Simulation summary

oxygen vacancy (V_O) close to the interface between amorphous La$_2$O$_3$ and amorphous SiO$_2$, site in the amorphous SiO$_2$ film, 3.3 Å off interface 1, CN = 2 (Si) by TASK (remark: one site in one model; shallow levels aren't counted) -> stable charge state at the VBM of amorphous La$_2$O$_3$ 2 e, thermodynamically stable charge state for E$_F$ at the a-La$_2$O$_3$ CBM -2 e